ordered Si₀.₅Ge₀.₅O₂ (I4₁md) was studied in SevenNet-0 (machine-learned potential), where its energy of mixing from SiO2 and GeO2 in the P42/mnm structure equals 32.47 meV/atom.